Computed values

compound & system & theory & remark & thermodynamic threshold energy at 0 K [eV] \\
\hline
the gas-phase dissociative ionization e⁻ + Ni(CO)2(N2) → Ni(CO)(N2)⁺ + CO + 2 e⁻ & - & CCSD(T)//ωB97X-D3(BJ) & not checked against measurements; a large triples correction & 9.06 \\
gas-phase dissociative ionization e⁻ + SiMe3(hfac) → SiMe3 + hfac⁺ (rearranged) + 2 e⁻ & hfac: hexafluoroacetylacetonato & PBE0-D3(BJ)//ωB97X-D3(BJ) & not checked against measurements & 14.45 \\
gas-phase dissociative ionization e⁻ + Co(NH2)(iPr-amd) → Co(NH2) + iPr-amd⁺ (rearranged) + 2 e⁻ & iPr-amd: N,N'-diisopropylacetamidinato & ωB97M-V//ωB97X-D3(BJ) & not checked against measurements; spin-contaminated & 9.44 \\
gas-phase ion-pair formation e⁻ + CoCp(PF3) → CoCp⁺ + PF3⁻ + e⁻ & - & B2GP-PLYP-D3(BJ)//ωB97X-D3(BJ) & not checked against measurements & 9.42 \\
the gas-phase dissociative ionization e⁻ + Nb(CF3)Cl4 → Nb(CF3)Cl3⁺ (rearranged) + Cl + 2 e⁻ & - & r²SCAN-D4//ωB97X-D3(BJ) & not checked against measurements & 11.19 \\
gas-phase ion-pair formation e⁻ + Ti(NMe2)2 → Ti(NMe2)⁻ + NMe2⁺ (rearranged) + e⁻ & - & r²SCAN-D4//ωB97X-D3(BJ) & not checked against measurements & 8.99 \\
the gas-phase dissociative ionization e⁻ + ZrCp(NH2)2 → ZrCp(NH2) + NH2⁺ + 2 e⁻ & - & CCSD(T)//ωB97X-D3(BJ) & not checked against measurements & 15.52 \\
gas-phase dissociative electron attachment e⁻ + MnEt(CO)4 → Mn(CO)4⁻ + C2H5 & - & PBE0-D3(BJ)//ωB97X-D3(BJ) & not checked against measurements & 0.24 \\
gas-phase dissociative ionization e⁻ + La(OH)(OiPr)2 → La(OiPr)2⁺ + OH + 2 e⁻ & - & B2GP-PLYP-D3(BJ)//ωB97X-D3(BJ) & not checked against measurements & 9.78 \\
the gas-phase ion-pair formation e⁻ + In(OH)(Me-amd)2 → In(Me-amd)2⁺ + OH⁻ + e⁻ & Me-amd: N,N'-dimethylacetamidinato & ωB97M-V//ωB97X-D3(BJ) & not checked against measurements & 7.03 \\
gas-phase dissociative ionization e⁻ + TaO(OH)(OtBu)2 → TaO(OtBu)2⁺ + OH + 2 e⁻ & - & ωB97M-V//ωB97X-D3(BJ) & not checked against measurements & 12.45 \\
gas-phase dissociative ionization e⁻ + Cu(acac)(NMe3) → Cu(acac) + NMe3⁺ + 2 e⁻ & acac: acetylacetonato & ωB97M-V//ωB97X-D3(BJ) & not checked against measurements & 8.99 \\
gas-phase dissociative ionization e⁻ + ScH(OiPr)2 → ScH(OiPr)⁺ + OiPr + 2 e⁻ & - & B2GP-PLYP-D3(BJ)//ωB97X-D3(BJ) & not checked against measurements & 11.19 \\
gas-phase dissociative electron attachment e⁻ + ZrH(vinyl)3 → ZrH(vinyl)2 + C2H3⁻ & - & B2GP-PLYP-D3(BJ)//ωB97X-D3(BJ) & not checked against measurements & 2.92 \\
gas-phase dissociative ionization e⁻ + Cr(CO)5(CNMe) → Cr(CO)4(CNMe)⁺ + CO + 2 e⁻ & CNMe: methyl isocyanide & r²SCAN-D4//ωB97X-D3(BJ) & the double hybrid and the other functionals disagree; a ground state's spin is unsure & 9.49 \\
gas-phase LaCl₃⁺ production via e⁻ + LaCl₃(CO) → LaCl₃⁺ + CO + 2e⁻ & - & ωB97M-V//ωB97X-D3(BJ) & not checked against measurements & 10.58 \\
dissociative ionization of isolated Pd(NH₂)(2,4-pentanedionate) by electron impact, forming the Pd(NH₂)⁺ ion, a neutral 2,4-pentanedionate fragment and 2 electrons & acac: acetylacetonato & B2GP-PLYP-D3(BJ)//ωB97X-D3(BJ) & not checked against measurements & 10.90 \\
gas-phase dissociative ionization e⁻ + InCl3(NCMe) → InCl3 + MeCN⁺ + 2 e⁻ & NCMe: acetonitrile & CCSD(T)//ωB97X-D3(BJ) & not checked against measurements & 13.09 \\
gas-phase dissociative ionization e⁻ + PMe2(OtBu) → PMe(OtBu)⁺ + CH3 + 2 e⁻ & - & CCSD(T)//ωB97X-D3(BJ) & not checked against measurements & 9.81 \\
gas-phase ion-pair formation e⁻ + Zr(NMe2)3(SMe) → Zr(NMe2)2(SMe)⁺ + NMe2⁻ + e⁻ & - & B2GP-PLYP-D3(BJ)//ωB97X-D3(BJ) & not checked against measurements & 8.94 \\
gas-phase dissociative ionization e⁻ + GaCl2(NMe3) → GaCl2 + NMe3⁺ + 2 e⁻ & - & CCSD(T)//ωB97X-D3(BJ) & not checked against measurements & 9.14 \\
gas-phase dissociative ionization e⁻ + Zr(NMe2)(OH) → Zr(OH) + NMe2⁺ (rearranged) + 2 e⁻ & - & ωB97M-V//ωB97X-D3(BJ) & not checked against measurements; a ground state's spin is unsure; spin-contaminated & 9.43 \\
gas-phase dissociative ionization e⁻ + MnCp(CO)2(PH3) → MnCp(CO)2⁺ + PH3 + 2 e⁻ & - & r²SCAN-D4//ωB97X-D3(BJ) & not checked against measurements; the double hybrid and the other functionals disagree; a ground state's spin is unsure & 8.86 \\
gas-phase dissociative electron attachment e⁻ + Y(iPr)Cl₂ → YCl₂ + iPr⁻ & - & CCSD(T)//ωB97X-D3(BJ) & not checked against measurements & 2.89 \\